HgZnSSe [P3m1], (11-20) surface, 6.1 Å film by r2SCAN+D4 → E_vac − E_VBM 6.01 eV